HSE gives BiNi₆Sc (space group P4/mmm, No. 123) a DOS near E_F (about ±0.2 eV) of 0.242 states/eV per atom. rVV10 predicts that C26H10N4 (space group P-1) (at 2 GPa) (remark: doubtful: the cell isn't fully relaxed) has a calculated electronic band gap of 0.45 eV. PBEsol+DMFT predicts that TiGeSe (space group P4/nmm, No. 129) has a maximum PM-phase persistent d-shell moment of 0.102 Bohr magnetons, a max. instantaneous d moment of 1.572 Bohr magnetons and a QP mass enhancement of 1.152. LDA predicts that Ga₂PdPt₃Y₂ (space group P3m1, No. 156) has a mean atomic volume of 17.8 Å³/atom. SevenNet-l3i5 (machine-learned potential) gives FeCo4Zn5 (space group P4/mmm) (remark: doubtful: it relaxed to a cell whose proportions differ from the given one's by over 8%) a lowest Γ-point phonon frequency excluding acoustic modes (imaginary reported as negative) of 54.78 cm-1. GGA-PBEsol gives SnFe₅ (space group C2/m, No. 12) (spins ferromagnetic) a DOS near E_F (about ±0.2 eV) of 0.702 states/eV per atom, a spin polarisation of the electronic states near the Fermi level of -17.73 % and a largest atomic spin magnetic moment of 2.395 Bohr magnetons. PBEsol+SOC gives ZnLaGe (space group P6₃/mmc, No. 194) a DOS near E_F (about ±0.2 eV) of 0.724 states/eV per atom. HSE predicts that GaSr₂Se₄ (space group P2₁/c, No. 14) has a calculated electronic band gap of 1.70 eV.